DFT results

monoclinic HgIn2PbI3Cl (Cm, No. 8) by PBEsol => m_e* 0.29 m_0
Pd2AgSe4 (I41/amd), In substituting for Ag, 1 in 4 by v2-sregTM => density of states within about 0.4 eV of the Fermi energy 0.530 states/eV per atom
Hf4ZnGa (P4/mcc), (101) surface, 6.1 Å film by r2SCAN => electron work function 3.8 eV
(100) monoclinic Pd2Cu2Sn surface (C2/m, No. 12), d_slab = 12.6 Å by HSE06 => density of states within about 0.2 eV of the Fermi energy 0.314 states/eV per atom